Simulation summary

compound & space group & functional & result \\
\hline
PtMg$_{2}$Ca$_{8}$ & C2/m & r²SCAN & NN Ca–Pt separation 2.84 Å; NN Ca–Mg separation 3.39 Å \\
C$_{18}$H$_{17}$N$_{3}$O & P2$_{1}$ & r²SCAN+rVV10 & NN H–N separation 1.01 Å; NN C–H separation 1.08 Å; NN C–O separation 1.24 Å; NN C–N separation 1.29 Å; nearest-neighbour C–C distance 1.38 Å \\
Pd$_{4}$TiZrHfAs$_{4}$ & Pm & r²SCAN & NN Pd–As separation 2.47 Å; NN Hf–As separation 2.63 Å; NN Ti–As separation 2.70 Å; NN Zr–As separation 2.72 Å \\
Sc$_{6}$AsSe$_{3}$S$_{2}$ & C2/m & r²SCAN & NN Sc–S separation 2.58 Å; NN Sc–As separation 2.65 Å; NN Sc–Se separation 2.74 Å \\